| Compound | Space group | System | Theory | Remark | Result |
|---|---|---|---|---|---|
| CdSiF6 | R-3 | - | AM05 | - | electron effective mass m* 0.61 m_e |
| Mn₂NbVO₈ (manganese niobium vanadium oxide) | P2/m | - | HSE | - | magnetization M 0.67 μB per atom |
| NbMn4Co | F-43m | - | GAM | doubtful | enthalpy of formation 0.27 eV atom⁻¹ |
| 2H-molybdenum disulfide | P6₃/mmc | under 2 GPa | WC | doubtful: it includes the strain energy of another functional's geometry | enthalpy difference with respect to the octahedral 1T structure -274.2 meV per atom |
| La₃Zn₄Si₂ (lanthanum zinc silicide) | P6̄2m | - | PET-OMAD-S (machine-learned potential) | - | Hill shear modulus 34.92 GPa; Young's modulus E in the Hill approximation 89.77 GPa; C11 96.10 GPa; C12 44.31 GPa; C13 57.60 GPa; C33 128.0 GPa |
| SnGe3Pb6 | I-4m2 | - | HSEsol | - | computed band gap 0.00 eV |
| intermetallic TaTcIrGa | P4₂/mmc | - | r²SCAN | - | DOS near EF (about ±0.2 eV) 0.107 states/eV per atom |
| intermetallic Pd₄MnNi₄ | I4/mmm | - | SevenNet-0 (machine-learned potential) | - | Hill shear modulus 44.40 GPa; Young's modulus E in the Hill approximation 121.3 GPa; C11 239.7 GPa; C12 80.36 GPa; C13 130.3 GPa; C33 195.1 GPa |